Simulation summary

PBEsol (partly with r2SCAN force constants) + T-matrix run on beta-silicon carbide, substitutional La impurity at the Si site, zero net charge, N↑ − N↓ = 1 (remark: not checked against measurements; leaves out scattering by the defect's spin or reorientation; from a small supercell, whose images affect the defect strongly; sensitive to a small gap between the defect's levels) finished: lowest resonant phonon-scattering frequency (sharp or broad, from the scattering phase shifts) = 1.7 THz